HSE06 gives a lutetium dopant on a scandium site (Lu_{Sc}) (site 2 of 3) in Sc3HfC2Sb2 in P3m1 (1 in 12) a near-Fermi-level density of states (DOS, window half-width ≈ 0.4 eV) of 0.377 states/eV per atom.
r2SCAN predicts that a carbon dopant on a nitrogen site (C_{N}) (next to 1 Al and 3 Ga) in InGa3Al2N6 in P31m (1 in 18) has a M_tot per cell of 0.981 μB and a maximum atom-resolved spin moment of 0.311 μB.
PBEsol predicts that a (11-20)-oriented surface of AuCu3Sn2Bi2 in P3m1 (4.3 Å film) has a surface energy of 0.7 J m-2.
HSE06 gives the (001) surface of MnRhP in Pnma (3.5 Å film) (remark: doubtful: it includes the strain energy of another functional's geometry) a surface energy of 1.3 J m-2.
HSE06 predicts that Mg2Cd3S4Se in Imm2 has a calculated band gap E_g of 2.6 eV.
HSE06 gives a (1 1 0)-oriented surface of LiCdBO3 in P-1 (8.8 Å film) a surface energy of 0.9 J m-2.
GFN1-xTB (tight binding) predicts that Nb3MoS7Se in R3m has a near-Fermi-level density of states (DOS, window half-width ≈ 0.4 eV) of 0.707 states/eV per atom.
r2SCAN predicts that an aluminum dopant on a germanium site (Al_{Ge}) in SrAgCuGe2 in I-4m2 (25% Al) has a unit cell dimension a of 4.413 Å, a unit cell dimension c of 10.36 Å, a mean dopant–neighbour distance over the 5 closest atoms of 2.568 Å and a relative change in mean atomic volume of 0.736 %.